Simulation summary

compound  case  method  remark  Hf Bader charge (ground state) [e]  net Bader charge of the core-ionized hafnium atom, core-hole charge included [e]
pristine (-111) facet of m-HfO2  surface Hf atom (bonded to 6 O and H; 1.4 Å below the adsorbate-free surface's top heavy atom) beside intact adsorbed SiH2(NHtBu)2, 0.76 nm⁻² coverage  r2SCAN on r2SCAN+rVV10 geometries  at best metastable, as a reacted form is lower  2.60  2.71